ωB97M-V/SMD//B3LYP-D4 gives hydrolytic Si–O scission in aqueous acid (H3O⁺) of the Si(OH)3-OGe(OH)3 cluster representing the oxide of SiGe (3 further explicit waters, etchant at 1 mol/L, associative path) (remark: this method missed its lab check; probably too high, as the hydronium must stay beside the bond) a Gibbs energy barrier at 25 °C (largest rise from the reactants or any minimum reached first) of 83.0 kJ/mol, a log10 of the Eyring rate per bond in s⁻¹ (25 °C, 1 mol/L of etchant) of -1.8 and a log10 of the second-order Eyring rate constant per bond in L mol⁻¹ s⁻¹ (25 °C, dilute limit) of -1.8. transition-state theory on optB88-vdW//r2SCAN+rVV10 (no better than guessing on published processes) gives the initial uptake of SiH2I2 after the inhibitor butanethiol (100 Pa; a layer with a one-molecule gap in each cell wherever it stays) on clean TiN(100) vs. amorphous Si3N4 (4.3 NH2/nm², 4.3 NH/nm²) (precursor at 10 Pa) (remark: r2SCAN+rVV10 missed its lab check on sticking probabilities; first steps on ideal surfaces, not a film's selectivity; one patch of a glass that a learned potential made; the limits are for a further step that takes 1 s or no time; the slab has a lower form; this approach missed its lab check on selectivity; uptake on TiN(100) is rough) a lower limit of log10 of the uptake rate on TiN(100) over that on Si3N4 (250 °C) of -11.1, a lower limit of log10 of the uptake rate on TiN(100) over that on Si3N4 (400 °C) of -11.1, a lower limit of log10 of the uptake rate on TiN(100) over that on Si3N4 (550 °C) of -11.1, a upper limit of log10 of the uptake rate on TiN(100) over that on Si3N4 (250 °C) of -4.5, a upper limit of log10 of the uptake rate on TiN(100) over that on Si3N4 (400 °C) of -3.3 and a upper limit of log10 of the uptake rate on TiN(100) over that on Si3N4 (550 °C) of -2.5. HSE06//r2SCAN+rVV10 predicts that the reaction O(surface) + F2(g) → 2 F(surface) + 1/2 O2(g) on rearranged form of bare β-Ga2O3(010), after replacing 7.3 O per nm² by 2 F each (1.37 nm² cell) (remark: not checked against measurements; a rebuilt layer, which a real surface needn't reach) has a mean reaction energy (from zero up to this coverage) of -4.89 eV. ωB97M(2) with measured sublimation enthalpies and rev-vdW-DF2's formation energy of the solid predicts that the reaction 1/2 [ScCl3]2(g) + 3 [AlI3]2(g) + 6 H2(g) → Al3Sc(s) + 3 AlClI2(g) + 12 HI(g) (remark: the same calculation in ωB97M-V missed its lab check) has a reaction enthalpy at 298 K of 14.90 eV. HSE gives the N–H complex (N_C–H_i) in cubic diamond (C) (charge +1, spin 1/2, about C3v symmetry, nucleus: C with 4 C at 1.52 to 1.54 Å, 3.66 Å from the atom with the most spin, mean of 3 alike) an isotropic ¹³C hyperfine coupling a of 9.13 MHz, an axial ¹³C hyperfine coupling b (A∥ = a + 2b) of 1.55 MHz, a net spin on the atom (in its Voronoi cell) of 0.011 electrons, a net s spin on the atom (in its PAW sphere) of 0.001 electrons and a net p spin on the atom (in its PAW sphere) of 0.006 electrons. r²SCAN predicts that the H–O complex (H_i–O_i) in alpha-quartz SiO2 in P3221 (net spin 1 μB at charge 0 and 0 μB at charge -1, in a metastable form at charge -1) (remark: such values missed their lab check) has an emission width at 0 K (electron capture at charge 0) of 0.79 eV and an emission width at 0 K (hole capture at charge -1) of 0.56 eV. PBEsol on rescaled r2SCAN geometries gives cleavage on the (110) plane of MgO in Fm-3m (with a stepped cut in a cell of 4.20 × 5.93 Å) (remark: not checked against measurements) a relaxed work of separation (both faces together, for the lowest structure found in r2SCAN) of 3.48 J/m². transition-state theory on r2SCAN+rVV10 gives the reaction P=O + HF → P(F)-OH of one molecule with one P=O bond in borophosphosilicate glass with three B and two P to 14 Si (modelled as Si28B6P4O75) (at one 1.45 Å bond picked as typical, with the attacked P bonded to O at 1.45, O at 1.57, O at 1.57 and O at 1.58 Å, and the double bond's O to P at 1.45 Å, the 2nd of 2 such) (remark: not checked against measurements; the glass is a bond-switching model; may be several orders of magnitude too high; no tunnelling or back reaction) a log10 of the rate constant in s⁻¹ (once the molecule is beside the bond, 25 °C) of -7.6 and a log10 of the rate per bond in s⁻¹ (in equilibrium with the gas at 1 bar, 25 °C) of -7.6. r2SCAN-D4//ωB97X-D3(BJ) gives the gas-phase dissociation MgH(vinyl) → Mg(vinyl) + H (remark: not checked against measurements) a bond dissociation energy at 0 K of 2.84 eV. HSE predicts that N_S in freestanding 1L MoS2 (2H phase, biaxial strain ε = +2%) (remark: such sites, shapes and spins missed their lab check) has a net spin moment (charge -1) of 0.0 μB, a distance from the N atom to its nearest neighbour, Mo (charge -1) of 2.01 Å and a Bader charge of the N atom (charge -1) of -1.18 e. GGA-PBEsol predicts that the band of the antisymmetric Si-C stretch of CH3 bonded to Si (mixed with the rock of CH3 bonded to Si; one mode per cell) at the reacting site after the step N-H* + SiMe3Cl → N-SiMe3* + HCl on β-Si3N4(0001) with 6.0 NH2/nm² and 6.0 NH/nm² (1.5 nm² cell) (remark: not checked against measurements; the product may have lower forms) has an infrared intensity (per cell, field normal to the surface) of 0.2 km/mol. GGA-PBEsol gives the band of the antisymmetric N-C stretch of CH3 bonded to N (mixed with the skeletal bend at Al bonded to four N; one mode per cell) at the reacting site after the step SiMe3(NMe2) → SiMe3* + NMe2* on bare AlN(10-10) (0.9 nm² cell) (remark: the product may have lower forms) a mean length of the stretching bonds of 1.442 Å. RPBE + dilute-defect thermodynamics predicts that Au vacancy in AuAl in P21/m (the 2e Au site whose nearest neighbor is Al at 2.61 Å, cell with β = 92°) (remark: not checked against measurements) has an effective formation energy at low temperature (stoichiometric crystal) of 0.74 eV. RPBE on rescaled rev-vdW-DF2 geometries gives interstitial H in the subsurface of Si-terminated tetragonal WSi2(112) (1.2 H atoms/nm², most stable site up to 2.15 Å deep) (remark: the same calculation in rev-vdW-DF2 missed its lab check on pure metals) an absorption energy (H taken from gaseous ½ H2, negative if exothermic) of 0.81 eV and an energy relative to H on the surface of 1.36 eV. HSE gives an Ga3≡N• dangling bond near the SiO2/GaN(1-100) interface (0.7 Å into the GaN from interface 2, total charge 0, reaction: N• + H2 → N-H + H) (remark: one path at one site in one model; not checked against measurements) a forward barrier of 0.22 eV, a reverse barrier of 0.68 eV and a reaction energy (final less initial state) of -0.46 eV. DD-PBE0 on HSE06 geometries predicts that the La–H complex (La_Hf–H_i) in m-HfO2 (charge -1, spin 1/2, about C1 symmetry, nucleus: O with 4 Hf at 2.12 to 2.22 Å, 2.15 Å from the atom with the most spin) (remark: this charge is never the stable one) has an isotropic ¹⁷O hyperfine coupling a of -2.20 MHz, an axial ¹⁷O hyperfine coupling b (A∥ = a + 2b) of -3.32 MHz, a quadrupole coupling eQVzz/h of ¹⁷O of -0.96 MHz and a net spin on the atom (in its Voronoi cell) of 0.048 electrons. rev-vdW-DF2//r2SCAN+rVV10 predicts that the etch step *WO2 + *F → WO2F(g) (the W is an adatom, and takes F from the terrace) on W(110) with a terrace F coverage of 0.9 nm⁻² (1.13 nm² cell) (remark: not checked against measurements) has a reaction energy (to the adsorbed products, before desorption) of -0.15 eV. GGA-PBEsol predicts that the Σ19 (116)[1-10] symmetric tilt grain boundary in fcc Rh (remark: not checked against measurements) has a work of separation of 4.57 J/m². rev-vdW-DF2 gives the reaction cyclo[C(CH3)N(CH3)SiN(CH3)]* → SiN(C(CH3)(NCH3))(CH3)* on Ru(10-11) (remark: not checked against measurements) a reaction energy (each species adsorbed separately) of -0.69 eV. r2SCAN+rVV10 predicts that wurtzite AlN co-doped with B (12.5% of cation sites) and Gd (12.5% of cation sites) (stress-free, one quasi-random Al36B6Gd6N48 cell) has a static permittivity perpendicular to c (at fixed strain) of 10.11 and a static permittivity along c (at fixed strain) of 11.21. a mean-field microkinetic model on rev-vdW-DF2 (worse than guessing on published processes) predicts that thermal ALD of Al3Ta on Al-terminated Al3Ta(110) from TaI5, then AlH(CH3)2 (doses: 10 Pa for 2 s then 100 Pa for 10 s, with 5 s purges) (remark: this model missed its lab check; growth from the precursor alone may be false; no growth of Al3Ta, with solid TaC favoured; that may be false, as this functional puts deposition too far uphill) has a net Al growth per cycle (100 °C) of 0.00 atoms/nm² and a net Ta growth per cycle (100 °C) of 0.00 atoms/nm². HISS predicts that O-vacancy defect near the interface between Al2O3 and Ge(001) (1.4 Å into the amorphous Al2O3 from interface 1, the upper (001) face of Ge against Al2O3, at a site bonded to 1 Al + 1 Ge) (remark: one site in one model; shallow levels aren't counted; includes a wider rearrangement of the stack; a lower structure may be missing) has a stable charge with the Fermi level at the VBM of Ge of 2 e and a stable charge with the Fermi level at the CBM of Ge of 0.00 e. rev-vdW-DF2 with HSE06 band edges gives Sn incorporated on the Se sublattice in wurtzite CdSe in P63mc (with the pure elements as reservoirs) (remark: not checked against measurements) a formation energy with Fermi level in mid gap of 2.99 eV and a most stable charge with Fermi level in mid gap of 2 e. HSE predicts that Gd/Ta co-doped tetragonal Hf0.5Zr0.5O2 (P42/nmc) with 3.12% Gd and 3.12% Ta on the cation sites (stress-free, one quasi-random Hf15Zr15GdTaO64 cell) (remark: not checked against measurements; the cell is held, and may deform if free) has a mean optical permittivity of 4.59. optB86b-vdW on r2SCAN geometries predicts that vacancy-mediated migration of Ti in W2C in P-31m (on W's site, paired with a vacancy of W) (remark: not checked against measurements; activation energies built on it missed their lab check) has a migration barrier (along [001]) of 2.96 eV, a upper bound on the migration barrier (in all three dimensions) of 3.13 eV and a top of the highest hop in which the guest moves (above the lowest guest-vacancy pair) of 2.10 eV. rev-vdW-DF2 gives the sublimation Cu2(C9H19N2O)2(s) → Cu2(C9H19N2O)2(g) (C9H19N2O has SMILES CCOC(=NC(C)C)[N-]C(C)C) (molecular crystal, space group P21/c, 2 formula units per primitive cell) (remark: this method missed its lab check on differences between like compounds; probably too high, as the crystal has no thermal expansion or disorder; a very soft mode may overstate the entropy and pressure) a sublimation entropy at 298 K and 1 bar of 300 J/(mol K). HSE predicts that S replacing one P atom in isolated phosphorene (remark: such values missed their lab check) has a transition level above valence band (+1/0) of 0.31 eV, a transition level below conduction band (+1/0) of 1.28 eV and a transition level relative to the vacuum level (+1/0) of -5.15 eV. HSE06 on r2SCAN geometries predicts that an O atom (bonded to 1 Ga and 2 Zn; 3.12 Å from the defect) at interstitial H (charge -1; as H on metal; nearest metals Ga at 1.6 Å, Ga at 2.1 Å, Zn at 3.3 Å, In at 3.3 Å and Ga at 3.3 Å) in amorphous InGaZnO4 (remark: such values missed their lab check; a learned potential made the glass; usually not the lowest form at this charge) has a quadrupole coupling C_Q of ¹⁷O of 5.07 MHz. optB88-vdW//rev-vdW-DF2 gives the reaction Ni(dmap)2(g) → Ni(s) + 2 CH3N(CH3)CH2C(CH3)O(g) + H2(g) (dmap: 1-dimethylamino-2-propoxide) (remark: this method missed its lab check, putting depositions too far uphill) an electronic reaction energy of 1.13 eV, a reaction free energy with each gas at 1 bar (200 °C) of -1.11 eV, a reaction free energy with each gas at 1 bar (300 °C) of -1.51 eV and a reaction free energy with each gas at 1 bar (400 °C) of -1.90 eV. PBEsol on HSE06 geometries gives the N–N complex (N_O–N_O) in zincite (ZnO) (charge +1, spin 1/2, about C1 symmetry, nucleus: O with 4 Zn at 1.92 to 1.98 Å, 3.82 Å from the atom with the most spin) (remark: this charge is never the stable one) an isotropic ¹⁷O hyperfine coupling a of -24.4 MHz, an axial ¹⁷O hyperfine coupling b (A∥ = a + 2b) of -2.55 MHz and a net spin on the atom (in its Voronoi cell) of 0.020 electrons. r2SCAN with a full core hole gives an O atom (neighbours Ga at 1.81 Å (which has 4 O), Zn at 1.93 Å (4 O), Zn at 1.98 Å (4 O)) in amorphous mixed oxide of indium, gallium and zinc in the atomic proportions 2:1:1 (defect-free, quenched sample 3, 1 eV broadening, energy scale calibrated to ZnO's measured peak) (remark: such values missed their lab check; a learned potential made the glass) an onset of the O K-edge absorption (where the cross-section reaches 0.25 Mb) of 532.22 eV, a centroid of the O K-edge absorption (over 528 to 548 eV) of 538.47 eV, a peak energy of the O K-edge absorption (1st of 3 peaks) of 535.8 eV, a peak energy of the O K-edge absorption (2nd of 3 peaks) of 540.6 eV and a peak energy of the O K-edge absorption (3rd of 3 peaks) of 547.2 eV. r2SCAN+rVV10 predicts that a 4-layer stack of GaS in AbbA BccB CaaC AbbA stacking (sites lettered from the bottom, anions in capitals) (remark: not checked against measurements) has a share of the conduction band minimum on layer 1 from the bottom of 14 %, a share of the conduction band minimum on layer 2 from the bottom of 39 %, a share of the conduction band minimum on layer 3 from the bottom of 35 % and a share of the conduction band minimum on layer 4 from the bottom of 12 %.